{"compound": "methylated amorphous SiO₂ with 2.8 Si-CH₃/nm² and 1.4 OH/nm² (model of SiOCH)", "system": "RuO4 adsorbed on a full inhibitor layer of butyl(dimethylamino)dimethylsilane (bound by SiMe2(nBu)(NMe2) + H* → SiC6H15* + C2H7N; 0.7 per nm²), surface cell area 1.45 nm²", "method": "transition-state theory on r2SCAN+rVV10", "remark": "not checked against measurements; one patch of a glass that a learned potential made; the slab may have a lower form; with estimated vibrations", "molecular desorption activation energy from the local Arrhenius slope at 250 °C [eV]": 0.40, "log10 of the pre-exponential for desorption of the adsorbed molecule without reaction, in s⁻¹, at 250 °C": 15.4, "base-10 logarithm of the rate constant for desorption of the intact molecule in s⁻¹ at 150 °C": 10.6, "base-10 logarithm of the rate constant for desorption of the intact molecule in s⁻¹ at 250 °C": 11.5, "base-10 logarithm of the rate constant for desorption of the intact molecule in s⁻¹ at 350 °C": 12.1}